Crystal, Symmetry, Case, Theory, Remark, Result
diamond cubic Si, Fd-3m, "Pt_Si–F_i pair, net spin 0 μB at charge +1 and 1 μB at charge 0, in a metastable form at charge +1", r²SCAN, -, mass-weighted atomic displacement between the relaxed +1 and 0 charge states 1.49 amu^½ Å; maximum displacement of any atom between the q = +1 and q = 0 geometries 0.09 angstrom
alpha-quartz SiO2, -, "C_O–Cu_i pair, net spin 1 μB at charge 0 and 0 μB at charge -1, in a metastable form at charge -1", r²SCAN, -, mass-weighted atomic displacement between the relaxed 0 and -1 charge states 2.16 amu^½ Å; maximum displacement of any atom between the q = 0 and q = -1 geometries 0.26 angstrom
cubic Y2O3, -, "Ni_Y defect, on the Y site with 6 O neighbours at a mean 2.28 Å, net spin 2 μB at charge -1 and 1 μB at charge -2, in a metastable form at charge -1", HISS, -, mass-weighted atomic displacement between the relaxed -1 and -2 charge states 5.96 amu^½ Å; maximum displacement of any atom between the q = -1 and q = -2 geometries 0.71 angstrom
tetragonal SrTiO3, -, "Co_Ti defect, net spin 3 μB at charge 0 and 4 μB at charge -1, in a metastable form at charge 0", DD-r2SCAN, depends on the cell's size; may include a distortion of the host itself, mass-weighted atomic displacement between the relaxed 0 and -1 charge states 2.86 amu^½ Å; maximum displacement of any atom between the q = 0 and q = -1 geometries 0.22 angstrom
zircon (ZrSiO4), -, "V_Si defect, net spin 1 μB at charge -3 and 0 μB at charge -4", HISS, one charge is never the lowest (negative U), mass-weighted atomic displacement between the relaxed -3 and -4 charge states 3.26 amu^½ Å; maximum displacement of any atom between the q = -3 and q = -4 geometries 0.23 angstrom
monoclinic ZrO2, -, "Pd_Zr defect, net spin 1 μB at charge -3 and 0 μB at charge -4", r²SCAN, it has rearranged away from the named sites, mass-weighted atomic displacement between the relaxed -3 and -4 charge states 12.94 amu^½ Å; maximum displacement of any atom between the q = -3 and q = -4 geometries 1.12 angstrom
β-Si3N4, -, "C_Si–Ge_Si pair, net spin 1 μB at charge -1 and 0 μB at charge -2", HSE, -, mass-weighted atomic displacement between the relaxed -1 and -2 charge states 2.26 amu^½ Å; maximum displacement of any atom between the q = -1 and q = -2 geometries 0.39 angstrom
rutile (TiO2), -, "Ni_Ti defect, net spin 0 μB at charge 0 and 1 μB at charge -1", r²SCAN, the same atoms are lower as another defect; the spin is unsure; depends on the cell's size, mass-weighted atomic displacement between the relaxed 0 and -1 charge states 2.18 amu^½ Å; maximum displacement of any atom between the q = 0 and q = -1 geometries 0.13 angstrom
cubic BAs, F-43m, "Ti on B's site, net spin 0 μB at charge +1 and 1 μB at charge 0, in a metastable form at charge 0", DD-r2SCAN, it has rearranged away from the named sites, mass-weighted atomic displacement between the relaxed +1 and 0 charge states 2.34 amu^½ Å; maximum displacement of any atom between the q = +1 and q = 0 geometries 0.30 angstrom
β-Ga2O3, C2/m, "N_O–H_i pair, on the O site with 3 Ga neighbours at a mean 1.87 Å, net spin 1 μB at charge +1 and 0 μB at charge 0, in a metastable form at charge 0", DD-r2SCAN, one charge is never the lowest (negative U), mass-weighted atomic displacement between the relaxed +1 and 0 charge states 2.01 amu^½ Å; maximum displacement of any atom between the q = +1 and q = 0 geometries 0.18 angstrom
alpha-Al2O3, R-3c, "N on O's site next to a vacancy of O, net spin 0 μB at charge +3 and 1 μB at charge +2, in a metastable form at charge +3", r²SCAN, one charge would lose its carrier to a band, mass-weighted atomic displacement between the relaxed +3 and +2 charge states 3.87 amu^½ Å; maximum displacement of any atom between the q = +3 and q = +2 geometries 0.63 angstrom
3C-GaP, -, "Ni_Ga defect, net spin 3 μB at charge 0 and 2 μB at charge -1", HISS, -, mass-weighted atomic displacement between the relaxed 0 and -1 charge states 1.86 amu^½ Å; maximum displacement of any atom between the q = 0 and q = -1 geometries 0.14 angstrom
4H-SiC, -, "Be_Si–Mg_Si pair, on the quasi-cubic site of Si and the quasi-cubic site of Si, net spin 0 μB at charge -2 and 1 μB at charge -3, in a metastable form at charge -3", HSE, the spin is unsure; the pair isn't bound at some charges, mass-weighted atomic displacement between the relaxed -2 and -3 charge states 1.33 amu^½ Å; maximum displacement of any atom between the q = -2 and q = -3 geometries 0.19 angstrom
C-for-Si substitution in the near-interface region of the SiO2/4H-SiC(1-100) stack, -, "1.3 Å into the 4H-SiC from interface 2, at a site bonded to 3 C + 1 O", HSE, one site in one model; one charge is only metastable; this method missed its lab check; includes rebonding, ΔQ between the relaxed geometries of charge states 0 and -2 5.5 amu^½ Å
InGaZnO4, P2/m, "O_i–O_i pair, with its cations ordered, net spin 0 μB at charge +2 and 1 μB at charge +1, in a metastable form at charge +2", r²SCAN, a lower electronic state was found; one charge is never the lowest (negative U); the pair isn't bound at some charges; one charge would lose its carrier to a band, mass-weighted atomic displacement between the relaxed +2 and +1 charge states 0.97 amu^½ Å; maximum displacement of any atom between the q = +2 and q = +1 geometries 0.08 angstrom
wurtzite AlN, P6_3mc, "C_N–V_Al pair, net spin 1 μB at charge -1 and 0 μB at charge -2", HISS, one charge is never the lowest (negative U), mass-weighted atomic displacement between the relaxed -1 and -2 charge states 1.21 amu^½ Å; maximum displacement of any atom between the q = -1 and q = -2 geometries 0.14 angstrom
bixbyite In2O3, -, "N_O defect, net spin 1 μB at charge +2 and 0 μB at charge +1", DD-r2SCAN, one charge is never the lowest (negative U), mass-weighted atomic displacement between the relaxed +2 and +1 charge states 3.09 amu^½ Å; maximum displacement of any atom between the q = +2 and q = +1 geometries 0.23 angstrom
monoclinic HfO2, -, "Ti_Hf–N_i pair, net spin 0 μB at charge +1 and 1 μB at charge 0, in a metastable form at charge +1", HSE, one charge is never the lowest (negative U), mass-weighted atomic displacement between the relaxed +1 and 0 charge states 2.55 amu^½ Å; maximum displacement of any atom between the q = +1 and q = 0 geometries 0.20 angstrom
oxygen interstitial close to the amorphous HfO2/amorphous InGaZnO4 interface, -, "5.9 Å into the amorphous InGaZnO4 from interface 2, bonded to 1 In + 1 O + 1 Zn at charge 0, bonded to 1 Ga + 1 In + 1 Zn at charge -2", HSE, one site in one model; a metastable level; the glass itself may hold the carrier; its depth differs with its charge; this method missed its lab check; includes rebonding, ΔQ between the relaxed geometries of charge states 0 and -1 17.0 amu^½ Å
S on O's site near the interface of amorphous HfO2 on monolayer MoS2, -, "5.5 Å into the amorphous HfO2 from interface 2, at a site bonded to 3 Hf", HSE06+D3(BJ), one site in one model; not converged with the cell's size; its depth differs with its charge; this method missed its lab check; includes rebonding, ΔQ between the relaxed geometries of charge states +2 and 0 28.3 amu^½ Å
B4 ZnO, -, "Ir_Zn defect, net spin 1 μB at charge +2 and 2 μB at charge +1", DD-r2SCAN, -, mass-weighted atomic displacement between the relaxed +2 and +1 charge states 3.12 amu^½ Å; maximum displacement of any atom between the q = +2 and q = +1 geometries 0.20 angstrom
HfZrO4, Pc, "Fe_Hf defect, net spin 4 μB at charge +2 and 5 μB at charge +1, in a metastable form at charge +1", DD-r2SCAN, the same atoms are lower as another defect, mass-weighted atomic displacement between the relaxed +2 and +1 charge states 2.86 amu^½ Å; maximum displacement of any atom between the q = +2 and q = +1 geometries 0.43 angstrom
argutite (GeO2), -, "Rh_Ge defect, net spin 1 μB at charge 0 and 0 μB at charge -1", HISS, -, mass-weighted atomic displacement between the relaxed 0 and -1 charge states 0.84 amu^½ Å; maximum displacement of any atom between the q = 0 and q = -1 geometries 0.06 angstrom
oxygen interstitial close to the amorphous Al2O3/amorphous SiO2 interface, -, "5.5 Å into the amorphous SiO2 from interface 1, bonded to 2 Si at charge +1, bonded to 2 Si at charge -2", HSE, one site in one model; includes a wider rearrangement of the stack; the defect moves or rebonds away from this site; not converged with the cell's size; its depth differs with its charge; this method missed its lab check; includes rebonding, ΔQ between the relaxed geometries of charge states 0 and -2 30.1 amu^½ Å